First-principles data

Q: What does r²SCAN+rVV10 give for the reaction AsH2C(CH3)3(g) → AsHC(CH3)3* + H* (dissociative adsorption) at facing atoms of two dimer rows (bare Si and bare Si) on pristine Si(001)(2×1) (2.36 nm² cell)?
A: The zero-point correction to the adsorption energy of the unreacted molecule is 0.03 eV.